At the PBEsol level, the Nb_Mn defect in G-phase MnAl12 (1-in-4 replacement) shows a DOS near EF (about ±0.4 eV) of 0.338 states/eV per atom.

According to PBEsol+D3(BJ), orthorhombic BaSiO3 has a theoretical widest band gap in the vicinity of the Fermi level of 4.636 eV and a theoretical energy separation between the highest filled and lowest empty states of 4.636 eV.

At the LDA level, the (11-20) facet of Ba2NiCu (#160) (t_film = 6.4 Å) (remark: doubtful: it includes the strain energy of another functional's geometry) shows a specific surface energy of 0.86 J/m².

According to HSE06, the (100) facet of Rb2NiS2 (#71) (t_film = 10.3 Å) has a theoretical bandgap energy of 0.68 eV.

At the BLYP level, the (100) facet of Ni5Al3 (#55) (t_film = 7.4 Å) (remark: doubtful: it includes the strain energy of another functional's geometry) shows a specific surface energy of 1.67 J/m².

According to HSE06+D3, SbH4Br (#129) (remark: doubtful: the differences between the cells may be largely numerical noise or rounding) has a G_Hill of 8.49 GPa, a modulus of elasticity (Hill average) of 21.75 GPa, a c11 of 25.80 GPa, a c12 of 9.38 GPa, a c13 of 12.72 GPa and a c33 of 28.31 GPa.

At the PBEsol level, the (111) facet of PuRh3 (#221) (t_film = 4.5 Å) shows a work function of 4.03 eV.

At the PBEsol level, Cs2TlAs (#38) shows an effective mass of electrons of 0.53 m_0.